Within DFT-LDA, orthorhombic Sc₄CuRuAg₄ (space group Cmmm) (remark: doubtful: it includes the strain energy of another functional's geometry) is found to have an alloy formation enthalpy from the I4/mmm parent compounds Sc₂RuAg₂ and Sc₂CuAg₂ of 3.187 meV atom⁻¹.